TiTaCNBr2 in Pmm2, No. 25 by DFT (r2SCAN) => modulus of rigidity (G) 28 GPa, elastic modulus (E) 68 GPa
NiSiO4 in P-3m1 by r2SCAN+U => modulus of rigidity (G) 34 GPa, elastic modulus (E) 86 GPa
Ti(TeO3)2 in P21 by r2SCAN+rVV10 => modulus of rigidity (G) 33 GPa, elastic modulus (E) 81 GPa
La4Nb4W5O27 (lanthanum niobium tungsten oxide) in P4/mmm, No. 123 by DFT (r2SCAN) => modulus of rigidity (G) 91 GPa, elastic modulus (E) 240 GPa
Sc3BSb in Pm-3m, No. 221 by DFT (r2SCAN) => modulus of rigidity (G) 73 GPa, elastic modulus (E) 171 GPa
Zr3GaO in Cmcm by DFT (r2SCAN) => modulus of rigidity (G) 78 GPa, elastic modulus (E) 199 GPa
W4Te2Se3S3 in R3m, No. 160 by r2SCAN+rVV10 => modulus of rigidity (G) 34 GPa, elastic modulus (E) 82 GPa
BaZn2P2 (barium zinc phosphide) in P-3m1, No. 164 by DFT (r2SCAN) => modulus of rigidity (G) 43 GPa, elastic modulus (E) 106 GPa
Li3Ta3W2Fe5Ge5 in C2 by r2SCAN+rVV10 => modulus of rigidity (G) 115 GPa, elastic modulus (E) 291 GPa
Li3LaBi2Te2O12 in I41/acd, No. 142 by DFT (r2SCAN) => modulus of rigidity (G) 50 GPa, elastic modulus (E) 130 GPa
LaAsO in Cmcm, No. 63 by DFT (r2SCAN) => modulus of rigidity (G) 39 GPa, elastic modulus (E) 100 GPa
Ru4Pd2Ag7Zn2Ge3 in P4/mmm, No. 123 by DFT (PBEsol) => modulus of rigidity (G) 59 GPa, elastic modulus (E) 157 GPa
K8Al2O7 (potassium aluminum oxide) in Pa-3, No. 205 by DFT (r2SCAN) => modulus of rigidity (G) 12 GPa, elastic modulus (E) 34 GPa
ZnPbP8 (zinc lead phosphide) in P21/m, No. 11 by DFT (r2SCAN) => modulus of rigidity (G) 33 GPa, elastic modulus (E) 80 GPa
Ni-Be-Ga compound Ni2BeGa in Fm-3m, No. 225 by DFT (r2SCAN) => modulus of rigidity (G) 41 GPa, elastic modulus (E) 115 GPa
Al4Si (aluminum silicide) in R-3m, No. 166 by DFT (r2SCAN) => modulus of rigidity (G) 35 GPa, elastic modulus (E) 94 GPa